Calculations on SnAlTe<sub>3</sub> (space group P-31m, trigonal) (-2% biaxial strain parallel to (0001)) with r²SCAN+rVV10 yield a (0001) out-of-plane strain of 1.084 %.